DFT results

1. non-crystalline C65B29N6 (mass density 2.743 g cm⁻³): r²SCAN+rVV10 (remark: a learned potential made the glass) harmonic specific heat at 100 K 0.107 J/(g K), harmonic specific heat at 150 K 0.262 J/(g K), harmonic specific heat at 200 K 0.446 J/(g K), harmonic specific heat at 250 K 0.636 J/(g K), harmonic specific heat at 300 K 0.816 J/(g K), harmonic specific heat at 400 K 1.13 J/(g K)